Formula, Symmetry, Case, Method, Remark, Net p spin on the atom (in its PAW sphere) [electrons]
α-Al2O3, R-3c, "Ga on Al's site next to Zn on Al's site, charge +1, spin 1, about C1 symmetry, nucleus: O with 3 Al at 1.87 to 1.96 Å and 1 Zn at 1.92 Å, 2.76 Å from the atom with the most spin", HSE06 hybrid DFT, "HSE06, which gave the structure, may spread the hole too far", 0.148
HfZrO4, Pc, "Si_Hf-Sc_Hf pair, polar orthorhombic phase, Hf and Zr in alternate (001) planes, charge 0, spin 1/2, about C1 symmetry, nucleus: O with 1 Sc at 2.04 Å, 1 Zr at 2.10 Å and 1 Hf at 2.17 Å, 2.93 Å from the atom with the most spin", HSE06 hybrid DFT, "a lower, rearranged state exists", 0.018
alpha-quartz SiO2, -, "Li_i-Ga_Si pair, charge -1, spin 1/2, about C1 symmetry, nucleus: O with 1 Si at 1.58 Å, 1 Li at 1.80 Å and 1 Ga at 2.11 Å, 2.11 Å from the atom with the most spin", HSE06 hybrid DFT, this charge is never the stable one, 0.095
beta-Si3N4, -, "Tc_Si, charge 0, spin 1/2, about Cs symmetry, nucleus: N with 2 Si at 1.70 to 1.72 Å and 1 Tc at 1.87 Å, 1.87 Å from the atom with the most spin", HSE06 hybrid DFT, -, -0.007
baddeleyite-type HfO2, -, "Zr_Hf-Ti_Hf pair, charge +1, spin 1/2, about C1 symmetry, nucleus: O with 1 Ti at 2.06 Å, 1 Zr at 2.24 Å and 1 Hf at 2.27 Å, with the most spin", HSE06 hybrid DFT, -, 0.661
MgO, Fm-3m, "F on O's site next to Ti on Mg's site, charge 0, spin 3/2, about Cs symmetry, nucleus: O with 6 Mg at 2.09 to 2.14 Å, 4.58 Å from the atom with the most spin, mean of 2 alike", HSE06 hybrid DFT, -, 0.001
wurtzite AlN, -, "N_i-Y_Al pair, charge +2, spin 1/2, about C1 symmetry, nucleus: N with 1 N at 1.19 Å, 1 Al at 1.88 Å and 1 Y at 2.35 Å, part of the defect and with the most spin", HSE06 hybrid DFT, -, 0.365
β-Ga2O3, -, "Ge_Ga-Fe_Ga pair, charge 0, spin 2, on the Ga site with 4 O at a mean 1.84 Å and the Ga site with 6 O at a mean 2.00 Å, about C1 symmetry, nucleus: O with 1 Ge at 1.73 Å, 1 Ga at 1.97 Å and 1 Fe at 2.13 Å, 2.13 Å from the atom with the most spin", HSE06 hybrid DFT, -, 0.022
alpha-GaN, -, "Li_Ga-Ge_Ga pair, charge 0, spin 1/2, about Cs symmetry, nucleus: N with 4 Ga at 1.94 to 1.96 Å, 2.99 Å from the atom with the most spin, mean of 2 alike", HSE06 hybrid DFT, -, 0.033